Simulation summary

scalar-relativistic LDA predicts that a neutral O atom interacting with a neutral Y atom in vacuum (head-on approach along the lowest potential curve found, at the stated c.m. energy) (remark: not checked against measurements) has a distance of closest approach at 1 eV of 1.284 Å, a distance of closest approach at 3 eV of 1.252 Å, a distance of closest approach at 10 eV of 1.167 Å, a distance of closest approach at 30 eV of 1.029 Å, a distance of closest approach at 100 eV of 0.835 Å and a distance of closest approach at 300 eV of 0.641 Å. RPBE predicts that Ag substituting for Mo at the (112)[1-10] symmetric tilt grain boundary in C11b MoSi2 (one solute atom per 0.82 nm²) (remark: not checked against measurements) has a lowest segregation energy, referenced to a substitutional site in bulk MoSi2 (negative values favour segregation) of -0.86 eV. scalar-relativistic r2SCAN predicts that a neutral C atom interacting with a neutral Mo atom in vacuum (lowest state identified, spin-unrestricted SCF) has a net number of unpaired electrons at 1 Å of 2, a net number of unpaired electrons at 1.1 Å of 2, a net number of unpaired electrons at 1.2 Å of 2, a net number of unpaired electrons at 1.3 Å of 2 and a net number of unpaired electrons at 1.4 Å of 2. scalar-relativistic LDA gives a neutral Si atom interacting with a neutral W atom in vacuum (ΔE = E_pair − ΣE_atom, lowest electronic state identified) (remark: not checked against measurements; lacks spin-orbit coupling, which matters here) a two-body interaction energy at 0.9 Å separation of 181.2 eV, a two-body interaction energy at 1 Å separation of 113.9 eV, a two-body interaction energy at 1.1 Å separation of 71.46 eV, a two-body interaction energy at 1.2 Å separation of 44.86 eV, a two-body interaction energy at 1.3 Å separation of 27.75 eV and a two-body interaction energy at 1.4 Å separation of 16.60 eV.